Computed values

Compound; Space group; System; experiment; Method; Remark; Electron effective mass [m_0]
InRbS2; I4/mcm; -; -; WC; -; 0.28
BiLiSeTe; Pmn21; +3% [001] uniaxial strain; -; PBEsol; -; 0.38
ordered Cd0.75Hg0.25S0.75Se0.25; Pm; +3% [001] uniaxial strain; -; PBEsol; doubtful: the gap is so narrow that the bands may be inverted; 0.05
LuO7ScSi2; C2; -; -; r2SCAN; -; 2.25
ferroelectric orthorhombic O2Zr; -; +2% biaxial strain in (100), no Poisson relaxation; -; mBJ; doubtful; 2.05
ordered Ga0.5Al0.5N; Cm; -; -; PBEsol; -; 0.24
ordered CdS0.25Se0.5Te0.25; Cm; uniaxial [010] strain of -3%, laterally clamped; -; PBE; -; 0.06
AlBN2; Cm; +0.5% (001) biaxial strain; -; r²SCAN+rVV10; -; 0.76
Cl3Y; P63/m; pressurized to 2 GPa; -; vdW-DF-C09; -; 1.08
BrCl2Rb3; P-3m1; -; -; r2SCAN; -; 0.36
gamma-CuI; -; -2% (111) biaxial strain; unstrained CuI (F-43m): electron mass 0.33 m_e (weighted average over directions); GFN1-xTB (tight binding); -; 0.16
Ta3SbO10; Pmm2; +2.4% uniaxial strain along [001], other dimensions held; -; PBEsol; -; 0.63
CdMg2O6Zn3; P3m1; +2% (11-20) biaxial strain; -; PBE; -; 0.21
cubic CsF3Pb; Pm-3m; -; -; PBEsol; -; 0.40
ordered Cd0.5Mg0.5Te; P3m1; +1.6% biaxial strain in (0001), no Poisson relaxation; -; PBE+D3(BJ); -; 0.12
ordered Sn0.375Ge0.625Se0.875Te0.125; Pm; -; -; LDA; -; 0.19
Be3CdF8; C2/m; -; -; PBEsol; -; 0.61
ordered Cd0.25Zn0.75Se0.125S0.625Te0.25; Cmm2; +2% biaxial strain in (001), no Poisson relaxation; -; PBE+D3; -; 0.11
ordered PbS0.5Se0.5; Pmm2; -; -; PBEsol; -; 0.12
LaPbAlTiO6; P4/nmm; -; -; SCAN; -; 0.65
ordered Hf0.5Zr0.25Ti0.25O2; P2/m; -; -; r2SCAN; -; 1.64
scheelite-type NaO4I; I41/a; -; -; GLLB-SC; -; 0.81
Na4O4Rh; I4/m; -; -; PBE; doubtful; 2.06
Br2Cd; -; 2D sheet, at the lattice parameters of HgBr2; -; PBEsol; -; 0.46
CrN3Sr2; P-1; -; -; r2SCAN; -; 1.42
HfTi2SiO8; Pmmm; at 7.5 GPa; -; r2SCAN; -; 1.06
ordered W0.5Mo0.5STe; Cm; -0.75% (100) biaxial strain; -; r2SCAN; -; 0.55
MgCd2ZnTe4; Cm; +0.5% uniaxial strain along [001]; -; LDA; -; 0.08
F2H2KSc; R3m; -; -; rev-vdW-DF2; -; 6.87
F5P; P63/mmc; at the lattice parameters of AsF5; -; r²SCAN+D3(BJ); doubtful; 0.71
Mg2ZnO3; Immm; +3% biaxial strain in the (001) plane; -; PBE; -; 0.28
SnGeSiTe6; Cc; -; -; PBE; -; 0.49